First-principles data

compound, symmetry, system, method, remark, result
HfO2, Pca21, interstitial Al, HSE, -, nearest-neighbor Al-O distance (charge state -3) 1.84 Å
zircon-type ZrSiO₄, -, interstitial Al atom (Alᵢ), DD-RSH-CAM, this charge state isn't settled, nearest-neighbor Al-O distance (charge state +3) 1.80 Å; nearest-neighbor Al-O distance (charge state +1) 1.68 Å; nearest-neighbor Al-O distance (charge state 0) 1.69 Å; nearest-neighbor Al-O distance (charge state -1) 1.70 Å; nearest-neighbor Al-O distance (charge state -3) 1.81 Å